According to DFT (r2SCAN), Ir3GaLa4O12 [P-1, triclinic] has a calculated least direct gap of 1.41 eV.